[PBEsol (partly with r²SCAN force constants) + T-matrix] indium(III) phosphide, Sb replacing P, neutral (remark: not checked against measurements): ν_res for phonon scattering = 1.4 THz
[DFT (r2SCAN)] m-zirconium oxide, Co replacing Zr, in its lowest form at each charge (remark: a doubtful electronic state; not checked against measurements): trap level Et − Ev (0/-1) = 0.61 eV, dε(0/-1)/dP, referenced to the VBM = 13 meV/GPa, pressure derivative of the (0/-1) level depth below the conduction-band minimum = -12 meV/GPa
[rev-vdW-DF2] reaction Rh(acac)(cod)* → Rh(CH3C(O)CHC(CH2)O)(cod)* + H* on Rh(111) precovered with 0.6 acac per nm², 1.57 nm² cell, acac: acetylacetonate, cod: 1,5-cyclooctadiene (remark: this method missed its lab check on clean surfaces' barriers): activation energy (Ea) relative to the adsorbed reactant state = 0.45 eV, coverage-induced shift of the transition-state energy from its clean-surface value, both relative to the gas phase = 0.04 eV
[ωB97M-V//ωB97X-D3(BJ)] gas-phase dissociation APTES → CH3CH2OSi(OCH2CH3)CH2CH2CH2NH2 + OEt, parent molecule: (3-aminopropyl)triethoxysilane (remark: not checked against measurements; a structure keeps a stray imaginary mode): D_0 = 5.18 eV
[r²SCAN+rVV10] F-substituted rutile TiO2(110) (initially bare, 7.8 O/nm² replaced, 2 F per O), 1.15 nm² cell (remark: a rebuilt layer, which a real surface needn't reach; sensitive to the slab's thickness): mean QTAIM (Bader) atomic charge in the starting surface, surface Ti subsequently bonded to 2 added F = 2.33 e, mean net atomic charge (Bader) after modification, surface Ti with 2 added F neighbors = 2.37 e, ⟨d(Ti–O)⟩ of the intact back bonds before modification for surface Ti bonded to 2 of the added F atoms = 1.917 Å, ⟨d(Ti–O)⟩ of the intact back bonds after modification for surface Ti bonded to 2 of the added F atoms = 1.904 Å
[r²SCAN+rVV10] β-Si3N4(0001) (NH2: 6.0 nm⁻², NH: 6.0 nm⁻²), band of the C-H stretch of CH3 bonded to N (the highest in wavenumber of 3 such; 3 modes per cell) at the reacting site after the step N-H* + Hf(NMe2)4 → N-Hf(NMe2)3* + HNMe2, 1.5 nm² cell (remark: not checked against measurements; the product may have lower forms): out-of-plane IR intensity per cell = 17 km/mol
[ωB97X-D3(BJ)] gaseous GaMe(hfac), name: (hexafluoroacetylacetonato)(methyl)gallium: ZPE = 2.804 eV
[optB88-vdW//r²SCAN+rVV10] bare CoSi2(111), ending in a Si-Co-Si trilayer, reaction MoO2Cl2 → MoOCl2* + O*, 1.10 nm² cell (remark: r2SCAN+rVV10 missed its lab check on barriers; a higher saddle may lie on the way; other bonds change too): transition-state energy referenced to the reactants at infinite separation = -1.94 eV